First-principles data

When Zr4GaO2S (P-6m2) (on the lattice of Zr4GaN2S) is calculated with AM05, the density of states within about 0.2 eV of the Fermi level is 0.840 states/eV per atom.